DFT results

compound, symmetry, method, lowest zone-center optical phonon frequency (negative if imaginary) [cm-1]
tetragonal K2TlVSe4, No. 121, DFT (r2SCAN), 41.93